Computed values

| Crystal | Symmetry | System | Method | Remark | Lattice thermal conductivity κL at 200 K [W/(m K)] | Lattice thermal conductivity κL at 400 K [W/(m K)] | Lattice thermal conductivity κL at 600 K [W/(m K)] |
|---|---|---|---|---|---|---|---|
| alpha-Al2O3 | R-3c | F_i defect, charge state +1, free-carrier scattering neglected, defect concentration 1 × 10²⁰ cm⁻³, directionally averaged | HSE06 (partly with r2SCAN force constants) + T-matrix and Boltzmann transport | the same calculation in r2SCAN missed its lab check on dopants that give free carriers; the defect's scattering is probably a little low; may not be converged in the phonon mesh | 45.2 | 21.0 | 14.4 |